Calculated properties

crystal, symmetry, case, method, result
Cr5(PO4)4, #2, -, r2SCAN+U, average volume per atom 12.0 Å3/atom
CdZnGe2P4, #82, (100)-oriented surface, r2SCAN+rVV10, surface energy σ 0.95 J m⁻²